At the ωB97X-D3(BJ) level, the gas-phase transition state for the protolysis WOCl4 + CH3C(O)OH → WO(CH3C(O)O)Cl3 + HCl (singlet path) shows a length of the breaking W–Cl bond of 3.94 Å, a MBO of the breaking W–Cl bond of 0.08, a length of the breaking H–O bond of 1.91 Å, a MBO of the breaking H–O bond of 0.00, a W···O separation in the nascent bond of 1.95 Å and a Mayer bond order (MBO) of the W–O bond being formed of 0.96.
At the ωB97X-V level, the saddle point of the gas-phase WCl5 + c-(OSiH2OSiH2OSiH2OSiH2) → W(OSiH2OSiH2OSiH2OSiH2Cl)Cl4 reaction (doublet path; second reactant: a molecular model of a siloxane ring of four Si; surface modeled: silica) shows a length of the breaking W–Cl bond of 2.50 Å, a MBO of the breaking W–Cl bond of 0.53, a length of the breaking Si–O bond of 2.00 Å, a MBO of the breaking Si–O bond of 0.50, a W···O separation in the nascent bond of 1.99 Å and a Mayer bond order (MBO) of the W–O bond being formed of 0.67.
According to ωB97X-D3(BJ), WOF4 + BCl3 → WOClF3 + BCl2F (gas-phase ligand exchange) has a length of the newly formed W–Cl bond in the first product of 2.27 Å, a MBO(W–Cl) for the new bond in the first product of 1.13, a Hirshfeld charge of W in the first product of 0.92 e, a new B–F bond length in the second product of 1.32 Å, a Mayer bond index for the B-F bond formed in the second product of 1.27 and a B Hirshfeld charge (product 2) of 0.25 e.
At the ωB97X-D3(BJ) level, WH(O)Cl3 + BH3 → WH2(O)Cl2 + BH2Cl (gas-phase ligand exchange) shows a W–Cl bond distance (reacting bond, first reactant) of 2.27 Å, a Mayer bond order (MBO) of the reactive W–Cl bond in the first reactant of 1.13, a W Hirshfeld charge (first reactant) of 0.64 e, a separation between the B and H atoms of the second reactant's reacting bond of 1.20 Å, a Mayer bond order in reactant 2 of the B–H bond involved in the reaction of 0.98 and a B Hirshfeld charge (reactant 2) of 0.18 e.
According to ωB97X-D3(BJ), the transition state of the gas-phase protolysis WO2Cl2 + (CH3)3CNH2 → WO2((CH3)3CNH)Cl + HCl (singlet path) has a length of the breaking W–Cl bond of 3.09 Å, a MBO of the breaking W–Cl bond of 0.25, a length of the breaking H–N bond of 1.49 Å, a MBO of the breaking H–N bond of 0.22, a W···N separation in the nascent bond of 2.02 Å and a Mayer bond order (MBO) of the W–N bond being formed of 0.87.